First-principles data

crystal  symmetry  system  functional  remark  result
Pd9Cu2Bi  P4/mmm  neutral Pd vacancy (site 3 of 4), 24-atom cell, from the pure elements  rev-vdW-DF2  doubtful: it includes the strain energy of another functional's geometry  defect formation energy 1.2 eV
MoRuNi  P2<sub>1</sub>/m, no. 11  -  PBEsol  -  N(E) within ~0.2 eV of E<sub>F</sub> 0.774 states/eV per atom; VRH shear modulus G 116.2 GPa; Young's modulus (Voigt–Reuss–Hill average) 307.0 GPa; Poisson's ratio (Hill) 0.321; polycrystalline P-wave velocity 6.366 km/s; speed of sound (shear waves, polycrystal) 3.267 km/s